Computed values

one rhodium atom on an unsupported, defect-free monolayer of 1T-PtSe<sub>2</sub>
functional: RPBE on r²SCAN+rVV10 geometries
remark: the same calculation in r2SCAN+rVV10 missed its lab check; may not be converged
binding energy at the most stable site, relative to the free atom (positive = bound): 2.81 eV
energy at the penetration transition state, referenced to the free atom: -1.19 eV

one Ru atom on free-standing graphene with a four-atom hole (one C and its three neighbours)
functional: rev-vdW-DF2 on r²SCAN+rVV10 geometries
remark: the same calculation in r2SCAN+rVV10 missed its lab check
binding energy at the most stable site, relative to the free atom (positive = bound): 5.64 eV
relative energy of the deepest site (zero: adatom on pristine sheet): -3.81 eV